| Formula | Space group | Method | Result |
|---|---|---|---|
| Cu₈Ni₄InSn₃ | No. 107 | r2SCAN | D_calc 9.365 g cm⁻³; avg. NN distance rNN 2.606 Å; lattice parameter a 5.460 Å; unit cell dimension c 14.44 Å; average nearest-neighbor distance around Sn (CN = 12) 2.670 Å; average nearest-neighbor distance around In (CN = 12) 2.680 Å |
| Sr2AsPF2 | Pm | r2SCAN | D_calc 4.424 g cm⁻³; avg. NN distance rNN 2.445 Å; average nearest-neighbor distance around As (CN = 2) 2.367 Å; average nearest-neighbor distance around P (CN = 2) 2.367 Å |